Simulation summary

The band of the bend of OH bonded to La and Si (one mode per cell) at the reacting site after the step La-O-H* + Hf(NMe2)4 → La-O-Hf(NMe2)3* + HNMe2 (earlier: LaCp3 binds at O-H and loses Cp as CpH, then H2O replaces the grafted group's Cp with OH, releasing CpH (twice)) on α-cristobalite SiO2(101) with 4.9 single silanols per nm² (1.6 nm² cell) was studied in r2SCAN+rVV10 (remark: not checked against measurements; other bonds also changed, which the equation doesn't show; the product may have lower forms), where its infrared intensity per cell for polarization perpendicular to the surface equals 4.5 km/mol.